First-principles data

At the r2SCAN level, M-type LuTaO4 in C2/c (-2.4% biaxial strain in the (001) plane) shows a longest center-to-vertex distance in the O coordination polyhedron of 1.962 Å and a perpendicular strain ε⊥ along the (001) normal of 2.197 %. At the r2SCAN level, orthorhombic Ta2Ru in Fmmm shows a calculated E_gap of 0.00 eV. At the HSE06 level, NbAsS in Immm shows a mean density of states in a window of roughly ±0.2 eV centred on EF of 0.622 states/eV per atom. According to MACE-MPA-0 (machine-learned potential), rhombohedral Cu2AlGa3O8 in R-3m has an average volume per atom of 10.5 Å³ per atom. According to LDA, orthorhombic CaCdCu4O6 in Pmm2 (+3% isotropic strain within the (100) plane) has a mean density of states in a window of roughly ±0.4 eV centred on EF of 0.296 states/eV per atom. At the PET-OMAD-S (machine-learned potential) level, tetragonal Pd3Al in I4/mmm shows a lowest zone-center optical phonon frequency (negative if imaginary) of 130.6 cm-1. According to r2SCAN, rhombohedral BaCu in R-3m has a formation enthalpy of -0.04 eV atom⁻¹. At the HSE06 level, LaScRh in P4/nmm shows a mean density of states in a window of roughly ±0.2 eV centred on EF of 1.000 states/eV per atom.